Sc2Mg3Ga6Al9 (space group No. 166) by r2SCAN, from the optical spectrum -> plasma frequency of the Drude term 4.85 eV
Cu2ZnSiTeSe3 (space group No. 8) by DFT (r2SCAN) -> rigidity modulus 30 GPa, elastic modulus (E) 79 GPa
Li2ZnI4 (space group No. 227) by r2SCAN+rVV10 -> theoretical energy band gap 2.62 eV
KInSb4 (space group No. 5), temperature: 300 by Boltzmann equation in r2SCAN+rVV10 -> average κL at 300 K (BTE, r2SCAN) 1.03 W/(m K), lowest principal lattice thermal conductivity at 300 K from the phonon Boltzmann equation with r2SCAN force constants 0.39 W/(m K), κph anisotropy ratio (max/min, 300 K, r2SCAN-BTE) 4.36, r2SCAN Boltzmann-equation mean phonon linewidth relative to frequency at 300 K 2.80 %, fraction of the phonon thermal conductivity carried by interband tunneling at 300 K (r2SCAN BTE) 5.00 %